First-principles data

| compound | symmetry | case | theory | remark | formation energy [eV] |
|---|---|---|---|---|---|
| Ba2Au3InGa4 | P-4m2 | neutral Ga-on-Au antisite (5-fold site), 30-atom cell, from the pure elements | HSE | doubtful: it includes the strain energy of another functional's geometry | 0.2 |
| Ta3W5C3N5 | Pm | neutral N vacancy (site 4 of 5), 32-atom cell, from the pure elements | r2SCAN+SOC | doubtful: it includes the strain energy of another functional's geometry | 0.9 |
| AgPd2AuO4 | P2/m | neutral Ag_Pd (6-fold site), 24-atom cell, from the pure elements | r2SCAN+rVV10 | - | 1.7 |
| Y6CSe5 | C2/m | neutral C_i, 36-atom cell, from the pure elements | HSE | doubtful: it includes the strain energy of another functional's geometry | -0.5 |
| Sr3TaTi2O9 | P-3m1 | neutral Sr_Ti, 45-atom cell, from the pure elements | r2SCAN+SOC | doubtful: it includes the strain energy of another functional's geometry | 3.8 |
| Ti5Sn2 | C2/m | neutral V_Sn, 28-atom cell, Sn-rich | HSE | doubtful: it includes the strain energy of another functional's geometry | 3.8 |
| CaMg6VO8 | P4/mmm | neutral vanadium-on-Mg antisite defect (site 2 of 3), 32-atom cell, from the pure elements | LDA | doubtful: it includes the strain energy of another functional's geometry | 2.5 |
| Ti2Sn2SSe7 | P3m1 | neutral Sn vacancy (site 1 of 2), 36-atom cell, from the pure elements | r2SCAN+D3(BJ)+SOC | doubtful: it includes the strain energy of another functional's geometry | 4.6 |
| Y6Al2N | Fm-3m | neutral H interstitial, 36-atom cell, from the pure elements | MS-PBEl | doubtful: it includes the strain energy of another functional's geometry | -0.8 |
| Ba3Rh7B2 | C2/m | neutral V_Ba (20-fold site), 36-atom cell, from the pure elements | HSE | doubtful: it includes the strain energy of another functional's geometry | 2.5 |
| Ba2Zr3O8 | C2/m | neutral V_O (site 1 of 3), 26-atom cell, from the pure elements | HSE | doubtful: it includes the strain energy of another functional's geometry | 6.6 |
| BaPdI4O12 | P1 | neutral V_O (site 4 of 12), 36-atom cell, from the pure elements | vdW-DF-cx | doubtful: it includes the strain energy of another functional's geometry | 1.2 |